crystal & symmetry & system & theory & remark & mean defect scattering rate of 2 THz phonons [ns⁻¹] & mean defect scattering rate of 3 THz phonons [ns⁻¹] & mean defect scattering rate of 4 THz phonons [ns⁻¹] & mean defect scattering rate of 6 THz phonons [ns⁻¹] & mean defect scattering rate of 8 THz phonons [ns⁻¹] & mean defect scattering rate of 12 THz phonons [ns⁻¹] \\
\hline
3C-silicon carbide & F-43m & substitutional Co impurity at the Si site, charge +1, no free-carrier scattering, 1e20 defects/cm³ & HSE06 (partly with r2SCAN force constants) + T-matrix and Boltzmann transport & the same calculation in r2SCAN missed its lab check on dopants that give free carriers; the defect's scattering is probably a little low; from a small supercell, whose images affect the defect strongly & 0.13 & 0.77 & 3.3 & 82 & 120 & 70 \\